compound, space group, system, functional, remark, result
alpha-quartz SiO2, "P3_221, no. 154", "Re replacing Si, charge +2, spin 1/2, about C2 symmetry, nucleus: O with 2 Si at 1.58 to 1.63 Å, 4.08 Å from the atom with the most spin, mean of 2 alike", r2SCAN on HSE06 geometries, in a test radical the isotropic part was over 25% off the all-electron value, ¹⁷O hyperfine coupling (Axx + Ayy + Azz)/3 -0.94 MHz; electron–nuclear dipolar coupling constant T for ¹⁷O (A∥ = A_iso + 2T) -0.79 MHz
alpha-Al2O3, R-3c, "Ga on Al's site next to La on Al's site, charge -1, spin 1/2, about C1 symmetry, nucleus: O with 2 Al at 1.79 to 1.90 Å, 1 Ga at 2.12 Å and 1 La at 2.13 Å, 2.12 Å from the atom with the most spin", HSE06, this charge is never the stable one, ¹⁷O hyperfine coupling (Axx + Ayy + Azz)/3 -40.3 MHz; electron–nuclear dipolar coupling constant T for ¹⁷O (A∥ = A_iso + 2T) -6.85 MHz; ¹⁷O quadrupole coupling constant 3.72 MHz; electric field gradient asymmetry parameter 0.66; local spin population from Voronoi analysis 0.046 electrons; s-orbital spin population in the atom's PAW sphere 0.004 electrons
baddeleyite (ZrO2), -, "Au replacing Zr, charge 0, spin 1/2, about C1 symmetry, nucleus: O with 3 Zr at 2.08 to 2.18 Å, 2.71 Å from the atom with the most spin", r2SCAN on HSE06 geometries, this charge is never the stable one; in a test radical the isotropic part was over 25% off the all-electron value, ¹⁷O hyperfine coupling (Axx + Ayy + Azz)/3 -3.78 MHz; electron–nuclear dipolar coupling constant T for ¹⁷O (A∥ = A_iso + 2T) -4.51 MHz
monoclinic HfO2, -, "complex of Y replacing Hf and In replacing Hf, charge -1, spin 1/2, about C1 symmetry, nucleus: O with 3 Hf at 2.06 to 2.13 Å, 2.54 Å from the atom with the most spin", PBEsol on HSE06 geometries, this charge is never the stable one, ¹⁷O hyperfine coupling (Axx + Ayy + Azz)/3 -10.2 MHz; electron–nuclear dipolar coupling constant T for ¹⁷O (A∥ = A_iso + 2T) -17.3 MHz; ¹⁷O quadrupole coupling constant -1.52 MHz; local spin population from Voronoi analysis 0.110 electrons